rhombohedral Mo2TiC2 (No. 166), spin-orbit: if heavy / anisotropic Eliashberg theory in r2SCAN / anisotropic Migdal–Eliashberg critical temperature Tc (r²SCAN, SOC-corrected where applicable): 13.4 K
tetragonal NbTi4C3N2 (No. 139) / anisotropic Eliashberg theory in r2SCAN / anisotropic Migdal–Eliashberg critical temperature Tc (r²SCAN, SOC-corrected where applicable): 8.6 K